Simulation summary

Task: estimate the transition-state theory on rev-vdW-DF2//r2SCAN+rVV10 result for the reaction O-H* + MoO2Cl2 → O-MoO2Cl* + HCl at a full inhibitor layer of bis(dimethylamino)dimethylsilane (bound by SiMe2(NMe2)2 + H* → SiC4H12N* + C2H7N; 2.0 per nm²), less one molecule per cell, on (0001) surface of β-Si₃N₄ with 6.0 OH and 6.0 NH groups per square nanometre (cell footprint 1.50 nm², gas pressure set to 10 Pa) (remark: not checked against measurements; the slab has a lower form; with estimated vibrations).
Answer: activation energy of the reaction from the adsorbed state, from the local Arrhenius slope at 400 °C 1.02 eV, base-10 logarithm of the unimolecular rate constant from the adsorbed state in s⁻¹ at 400 °C 5.6, base-10 logarithm of the reverse rate coefficient in s⁻¹ at 400 °C 7.3, Arrhenius activation energy for product desorption into the gas phase at 400 °C 0.47 eV, log10 k in s⁻¹ for the product desorption step at 400 °C 11.3 and log10 of the reaction probability per surface collision at 400 °C -5.9

Q: What does transition-state theory on ωB97M-V//r2SCAN+rVV10 give for the reaction O-H* + SiH4 → O-SiH3* + H2 on methylated amorphous SiO2 (a model of SiOCH), with 2.8 Si-CH3 and 1.4 OH per nm² (1.45 nm² cell, gas at 10 Pa) (remark: r2SCAN+rVV10 missed its lab check on sticking probabilities; one patch of a glass that a learned potential made; the slab may have a lower form)?
A: The activation energy of the reaction from the adsorbed state, from the local Arrhenius slope at 250 °C is 1.67 eV, the base-10 logarithm of the unimolecular rate constant from the adsorbed state in s⁻¹ at 250 °C is -4.7, the base-10 logarithm of the reverse rate coefficient in s⁻¹ at 250 °C is -13.9 and the log10 of the reaction probability per surface collision at 250 °C is -16.5.

Task: estimate the transition-state theory on r2SCAN+rVV10 result for the reaction Ti(NMe2)4 → C8H23N4Ti* + H* (by C-H scission; Ti(NMe2)4 = tetrakis(dimethylamido)titanium) at a full inhibitor layer of butanethiol (bound by BuSH → C4H9S* + ½ H2; 5.7 per nm²), less one molecule per cell, on Ru (0001), bare (cell footprint 1.57 nm², gas pressure set to 10 Pa) (remark: not checked against measurements; an unconfirmed saddle; with estimated vibrations).
Answer: activation energy of the reaction from the adsorbed state, from the local Arrhenius slope at 250 °C 2.00 eV, log10 of the first-order pre-exponential factor for reaction of the adsorbed species in s⁻¹ at 250 °C 8.1, base-10 logarithm of the unimolecular rate constant from the adsorbed state in s⁻¹ at 250 °C -11.1 and log10 of the reaction probability per surface collision at 250 °C -24.9

Task: estimate the transition-state theory on r2SCAN+rVV10 result for the reaction SiMe2(nBu)(NMe2) → C8H20NSi* + H* (by C-H scission; SiMe2(nBu)(NMe2) = butyl(dimethylamino)dimethylsilane) on W (110), bare (cell footprint 1.13 nm², gas pressure set to 10 Pa) (remark: this method missed its lab check on sticking probabilities; crowded by its periodic images).
Answer: activation energy of the reaction from the adsorbed state, from the local Arrhenius slope at 250 °C 0.18 eV, log10 of the first-order pre-exponential factor for reaction of the adsorbed species in s⁻¹ at 250 °C 12.2, base-10 logarithm of the unimolecular rate constant from the adsorbed state in s⁻¹ at 250 °C 10.5, base-10 logarithm of the reverse rate coefficient in s⁻¹ at 250 °C -1.2 and log10 of the reaction probability per surface collision at 250 °C 0.0